Simulation summary

CdZn$_2$O$_3$ (Pm, #6); HSE06; calculated maximum bandgap in the neighbourhood of the Fermi energy: 1.706 eV; calculated HOMO-LUMO energy gap ΔE$_{HL}$: 1.706 eV